Within HSE06 hybrid DFT, the (100) surface of CsSrCl3 (space group P4/mbm) (7.8 Å film) is found to have a computed lowest direct bandgap of 6.147 eV.

an AgHg2AlS4(100) slab (space group I-42m) (thickness t = 8.6 Å) was studied in HSE06 hybrid DFT, where its computed lowest direct bandgap equals 2.581 eV.